Simulation summary

Compound  Case  Theory  Remark  Mean length of the stretching bonds [Å]  Cartesian force constant between the bond's two atoms (along the bond) [eV/Å²]  Share of the named motion in the band [%]
α-cristobalite SiO2(101) surface with 4.9 single silanol groups per nm²  band of the Si-O stretch of O bonded to Hf and Si (mixed with the Hf-O stretch of O bonded to Hf and Si; one mode per cell) at the reacting site after the step O-Hf(C5H5)2Cl* + H2O → O-Hf(C5H5)2(OH)* + HCl (earlier: HfCp2Cl2 binds at O-H and loses Cl as HCl), A_cell = 1.6 nm²  r²SCAN+rVV10  the product may have lower forms  1.590  29.1  66